At the HSE06 level, TiGeSi2O8 [Immm] (-1% biaxial strain in the (100) plane) shows a calculated smallest direct gap of 3.419 eV.